Within DFT-PBEsol, Ba2CdO3 (Immm) is found to have a lowest optical phonon at the zone centre (negative if imaginary) of -139.0 cm⁻¹, a mean electronic relative permittivity of 5.017 and a long-wavelength refractive index (mean over directions) of 2.240.